crystal & space group & system & method & remark & result \\
\hline
V2MoB4 (100) surface & Immm, orthorhombic & 7.5 Å thick layer & r²SCAN & - & surface energy σ 3.55 J m-2 \\
Nb2CN (11-20) surface & P3m1, trigonal & 4.6 Å thick layer & HISS & - & vacuum work function 3.86 eV \\
Hf5Te8 & C2/m, monoclinic & neutral Hf monovacancy (V_Hf) (site 3 of 3), in the hafnium-rich limit, using a cell of 26 atoms & PBEsol & - & formation energy 1.95 eV \\
CdI2 & P-3m1, trigonal & 2D form, 2L & HSE03 & - & E_vac − E_CBM 3.71 eV \\
Co4InO8 (001) surface & F-43m, cubic & 4.1 Å thick layer & r²SCAN & - & average nearest-neighbor distance ⟨dNN⟩ 1.855 Å; geometric slab thickness excluding atomic radii 2.235 Å; shortest interatomic distance 1.827 Å \\
Zr3NbCu2 & P4/mmm, tetragonal & neutral Nb monovacancy (V_Nb), 24-atom simulation cell, with respect to the elemental phases & rev-vdW-DF2 & doubtful: it includes the strain energy of another functional's geometry & formation energy 1.50 eV \\
Fe8Al2Si & C2/m & (100) surface, 5.0 Å film & HSE06 & - & magnetic moment 2.04 μB/atom \\
CuSn4 & Ccce, orthorhombic & - & r²SCAN & - & formation energy from the elements 0.13 eV/atom \\